{"formula": "InGaZnO4 (amorphous, low density, 4.75 g/cm³)", "case": "Ga atom (bonded to 4 O; 2.95 Å from the defect) at interstitial H (charge -1; as a hydroxyl; nearest metals Zn at 2.6 Å, In at 2.7 Å, Ga at 2.7 Å, Zn at 2.8 Å and Ga at 2.9 Å)", "xc": "LAK on r2SCAN geometries", "remark": "such values missed their lab check; a learned potential made the glass; metals trap two of the electrons, and in HSE06 such forms are almost never as stable as charge +1; includes a lasting rearrangement of the glass; the sign means little, as η is near 1", "⁷¹Ga quadrupolar coupling constant C_Q [MHz]": -21.7}
{"formula": "amorphous InGaZnO_x (In/Ga/Zn molar ratio 2/2/1)", "case": "Ga atom (bonded to 4 O at 1.82 to 1.89 Å), pristine, quenched model 3", "xc": "r²SCAN", "remark": "such values missed their lab check; a learned potential made the glass", "⁷¹Ga quadrupolar coupling constant C_Q [MHz]": 12.0, "electric field gradient asymmetry parameter": 0.22}
{"formula": "glassy Ga2O3", "case": "Ga atom (bonded to 5 O; 3.77 Å from the defect) at an O vacancy holding one H (charge -1; as H on metal; the missing O was bonded to 3 Ga; nearest metals Ga at 1.3 Å, Ga at 1.8 Å, Ga at 2.5 Å, Ga at 3.0 Å and Ga at 3.1 Å)", "xc": "HSE06 on r2SCAN geometries", "remark": "such values missed their lab check; a learned potential made the glass; metals trap two of the electrons, and in HSE06 such forms are almost never as stable as charge +1", "⁷¹Ga quadrupolar coupling constant C_Q [MHz]": -15.4}